| Crystal | Case | Functional | Remark | Distance from the attacked Si to the leaving Si [Å] | Distance from the attacked Si to the molecule's N [Å] | Distance from the molecule's N to the transferred H [Å] | Distance from the leaving Si to the transferred H [Å] |
|---|---|---|---|---|---|---|---|
| Si-rich hydrogenated amorphous silicon nitride (a-SiN:H, 13 at.% H, Si52N56H16 supercell) | reaction Si-Si + NH3 → Si-NH2 + H-Si of one molecule with one Si-Si bond, at one 2.34 Å bond picked as typical, with the attacked Si bonded to 3 N and 1 Si, and the leaving Si to 2 N and 2 Si at angles of 98°, 118° and 121° to the bond, in the product | r2SCAN+rVV10 | the glass is a bond-switching model; other bonds change too | 2.97 | 1.75 | 2.40 | 1.45 |